Compound & Space group & Case & Method & Remark & Result & experiment \\
\hline
SrLa$_{2}$WO$_{7}$ & P2$_{1}$/c & valence-band holes & HSE06+SOC & The holes are so heavy that they may hop rather than move in bands, which the calculation assumes & largest ratio of power factor to scattering time at 300 K 7.8 ×10¹⁰ W/(m K² s); largest ratio of power factor to scattering time at 600 K 9.5 ×10¹⁰ W/(m K² s); largest ratio of power factor to scattering time at 900 K 9.7 ×10¹⁰ W/(m K² s) & - \\
C$_{12}$H$_{8}$AgF$_{6}$N$_{6}$P & P-1 & - & r2SCAN+rVV10 shifted to the HSE06 gap & - & direct absorption coefficient at 589 nm 1.3 per μm & - \\
Sc$_{5}$Pd$_{4}$Au & P4/mmm & - & r²SCAN & - & EFG V$_{zz}$ (Au) -1.31 ×10²¹ V/m²; η$_{Q}$(Au) 0.00; modulus of the gold nuclear quadrupole coupling e²Qq/h 17.3 MHz; maximum gold nuclear quadrupole resonance (NQR) frequency 8.66 MHz & - \\
V$_{6}$PtAl$_{5}$ & Immm & - & r2SCAN+SOC & - & magnetic anisotropy constant K 1.00 MJ/m³; magnetocrystalline energy 0.18 meV per magnetic atom & - \\
Na$_{3}$Np$_{2}$VN$_{6}$ & C2/m & - & r2SCAN shifted to the HSE06 gap & - & direct absorption coefficient at 589 nm 36 per μm & - \\
cubic Laves phase MgCu$_{2}$ & - & - & LAK & - & longitudinal elastic wave velocity 4.96 km s⁻¹; transverse elastic wave velocity 2.57 km s⁻¹; Debye temperature θ$_{D}$ 349 K & Debye temperature 332 K (C15) \\
FeAuO$_{4}$ & I4$_{1}$md & 197Au Mössbauer effect & r²SCAN & - & QS(Au) -0.33 mm/s; EFG V$_{zz}$ (Au) -2.78 ×10²¹ V/m²; η$_{Q}$(Au) 0.89 & - \\
Na$_{2}$TlHgF$_{8}$ & P-1 & - & r²SCAN & - & EFG V$_{zz}$ (Hg) -12.3 ×10²¹ V/m²; η$_{Q}$(Hg) 0.71; modulus of the mercury nuclear quadrupole coupling e²Qq/h 115 MHz; maximum mercury nuclear quadrupole resonance (NQR) frequency 62.3 MHz & - \\
Y$_{4}$Pd$_{2}$O & I4/mmm & - & r²SCAN & - & maximum ρλ over the transport axes 100 ×10⁻¹⁶ Ω m² & - \\
CuIn$_{8}$ & I4/mmm & - & r²SCAN & - & hull distance 123 meV per atom & - \\
PdAu2Sn4 & C2/m & 197Au Mössbauer spectrum & r²SCAN & - & QS(Au) -1.31 mm/s; EFG V$_{zz}$ (Au) -11.8 ×10²¹ V/m²; η$_{Q}$(Au) 0.53 & - \\
Li$_{6}$Ho(BO$_{3}$)$_{3}$ & P2$_{1}$/c & Gd incorporated on the Ho sublattice (Gd$_{Ho}$), in the growth that favours it most & r2SCAN with HSE06 band edges & - & defect formation enthalpy with the Fermi energy at midgap 0.10 eV & - \\
LaFeCoGe2 & I-4m2 & - & r²SCAN & With all its spins parallel, the crystal lies 50 meV per spin above this order in r2SCAN, which is far less than in the model. So its spins don't follow the model, and none of these values can be relied on & Weiss constant θ -482 K & - \\
Ca$_{2}$AuGa$_{3}$Al$_{4}$ & P-4m2 & - & r²SCAN & - & modulus of the gold nuclear quadrupole coupling e²Qq/h 247 MHz; maximum gold nuclear quadrupole resonance (NQR) frequency 123 MHz & - \\
Cs$_{2}$InF$_{6}$ & P6$_{3}$mc & - & HSE & - & calculated energy band gap 0.44 eV & - \\
In2Ga3P3S3 & Pmm2 & - & r²SCAN & - & root-mean-square displacement of In along one axis at 0 K 0.042 Å; root-mean-square displacement of Ga along one axis at 0 K 0.043 Å; root-mean-square displacement of P along one axis at 0 K 0.047 Å; root-mean-square displacement of S along one axis at 0 K 0.057 Å & - \\
HfPd$_{12}$Au$_{6}$ & R-3 & - & r²SCAN & - & modulus of the gold nuclear quadrupole coupling e²Qq/h 21.1 MHz; maximum gold nuclear quadrupole resonance (NQR) frequency 11.9 MHz & - \\
Ba$_{2}$Sc$_{2}$(B$_{2}$O$_{5}$)(BO$_{3}$)$_{2}$ & C2/c & at 300 K & r²SCAN & - & κ$_{L}$ along a in a single 100 nm grain 1.7 W/m-K; grain-interior phonon thermal conductivity parallel to b at 100 nm grain size 1.4 W/m-K; intragranular κ$_{lat}$ along the c axis (grain size 100 nm) 1.6 W/m-K & - \\
La$_{2}$Ti$_{2}$SiO$_{9}$ & C2/m & Al incorporated on the Si sublattice (Al$_{Si}$), in the growth that favours it most & r2SCAN with HSE06 band edges & - & defect formation enthalpy with the Fermi energy at midgap 1.08 eV & - \\
glassy (SiO$_2$)$_{0.907}$(La$_2$O$_3$)$_{0.093}$ & - & - & r2SCAN+U with HSE06's shift & a learned potential made the glass & calculated optical band gap (Tauc) 6.695 eV; n(633 nm) 1.578 & - \\
B-niobia & - & S incorporated on the O sublattice (S$_{O}$), site 8f at 0.11 0.45 0.97 & r2SCAN with HSE06 band edges & further charges may be stable & (+4/0) thermodynamic transition level above the valence band edge 2.57 eV; (+4/0) thermodynamic transition level below the conduction band edge 1.50 eV & - \\
La$_{2}$Co$_{2}$Sn & C2/c & - & r2SCAN+SOC & - & magnetic anisotropy constant K 0.40 MJ/m³; magnetocrystalline energy 0.14 meV per magnetic atom & - \\
Sr2Au3Ga6 & P-62m & - & r²SCAN & - & EFG V$_{zz}$ (Au) -10.9 ×10²¹ V/m²; η$_{Q}$(Au) 0.50 & - \\
MgCoFeO$_{4}$ & P4$_{1}$22 & - & r2SCAN+U & - & EFG V$_{zz}$ (Mg) 0.048 ×10²¹ V/m²; η$_{Q}$(Mg) 0.33; modulus of the magnesium nuclear quadrupole coupling e²Qq/h 0.231 MHz; maximum magnesium nuclear quadrupole resonance (NQR) frequency 0.068 MHz; EFG V$_{zz}$ (Co) 0.41 ×10²¹ V/m²; η$_{Q}$(Co) 0.71 & - \\
EuRe$_{2}$O$_{8}$ & P-3m1 & - & r2SCAN+U & - & Curie temp. 0.51 K; mean-field ordering temperature 0.66 K; Weiss constant θ 0.66 K; magnon bandwidth 0.074 meV; magnon stiffness 0.31 meV Å²; exchange constant A 0.00 pJ/m & - \\
FeIr$_{4}$Ga$_{3}$ & P4/mmm & - & r²SCAN & - & EFG V$_{zz}$ (Ir) 2.69 ×10²¹ V/m²; η$_{Q}$(Ir) 0.36; modulus of the iridium nuclear quadrupole coupling e²Qq/h 53.0 MHz; maximum iridium nuclear quadrupole resonance (NQR) frequency 27.1 MHz & - \\
InAl3N4 & Cm & - & r²SCAN & - & In a-axis RMS displacement at 298 K 0.062 Å; rms displacement u$_{rms}$ of In along [010] at T = 298 K 0.062 Å; square root of the c-axis mean-square displacement (MSD) of In at 298 K 0.060 Å; Al a-axis RMS displacement at 298 K 0.059 Å; rms displacement u$_{rms}$ of Al along [010] at T = 298 K 0.058 Å; square root of the c-axis mean-square displacement (MSD) of Al at 298 K 0.058 Å & - \\
Cu$_{2}$CdSnTe$_{2}$S$_{2}$ & Fmm2 & - & r2SCAN+rVV10 & - & Cu a-axis RMS displacement at 298 K 0.143 Å; rms displacement u$_{rms}$ of Cu along [010] at T = 298 K 0.140 Å; square root of the c-axis mean-square displacement (MSD) of Cu at 298 K 0.146 Å; Cd a-axis RMS displacement at 298 K 0.135 Å; rms displacement u$_{rms}$ of Cd along [010] at T = 298 K 0.137 Å; square root of the c-axis mean-square displacement (MSD) of Cd at 298 K 0.136 Å & - \\
CaFeRuB$_{2}$ & I-4m2 & - & r2SCAN+SOC & - & magnetic anisotropy constant K 0.22 MJ/m³; magnetocrystalline energy 0.099 meV per magnetic atom; anisotropy field B$_{a}$ 1.7 T; magnetic hardness parameter κ 1.65; theoretical (BH)_max 20 kJ/m³ & - \\
MnCoGa$_{2}$ & P4/mmm & - & r2SCAN+SOC & - & Mn orbital moment for magnetization along the c axis 0.019 Bohr magnetons; Co orbital moment for magnetization along the c axis 0.025 Bohr magnetons; m$_{orb}$(Mn) for M ∥ a 0.010 Bohr magnetons & - \\
Ca2N2S & C2/c & - & r²SCAN & - & root-mean-square displacement of Ca along one axis at 0 K 0.053 Å; root-mean-square displacement of N along one axis at 0 K 0.070 Å; root-mean-square displacement of S along one axis at 0 K 0.052 Å & - \\
Cu$_{3}$NbSe$_{4}$(110) [P-43m]/PtO$_{2}$(100) [Pnnm] & - & - & r2SCAN+rVV10 with HSE06 band edges & this method missed its lab check & VBM of Cu$_{3}$NbSe$_{4}$ relative to PtO$_{2}$ 0.69 eV & - \\